Calculated properties

Formula  Space group  System  Method  Result
Zr6AlAs2  -  (10-10)-oriented film, thickness: approx. 13 Å, indexing: ordered cell, substitution: Hf for outermost Zr  PBEsol  work function 3.7 eV
Sr2ScSbO6  I4/m  Ca substitutional on Sr, 1 of 8 replaced  r2SCAN  lattice constant a 5.646 Å; lattice constant c 8.116 Å; mean distance from the doped site to its 12 nearest neighbours 2.824 Å; change in volume per atom -0.687 %